Calculated properties

PBEsol on HSE06 geometries gives a strontium–tantalum defect pair (Sr_Hf–Ta_Hf) in orthorhombic HfO2 in Pca21 (charge 0, spin 1/2, about C1 symmetry, nucleus: Hf with 7 O at 2.01 to 2.31 Å, 2.08 Å from the atom with the most spin) (remark: this charge is never the stable one; the electron may be partly the host's own) a local spin population from Voronoi analysis of -0.007 electrons.

r²SCAN on HSE06 geometries predicts that beryllium at the carbon position (Be_C) in 4H-SiC (4H polytype, charge -1, spin 1/2, on the quasi-cubic site of C, about Cs symmetry, nucleus: Si with 4 C at 1.86 to 1.90 Å, 4.81 Å from the atom with the most spin, mean of 2 alike) has a local spin population from Voronoi analysis of 0.005 electrons.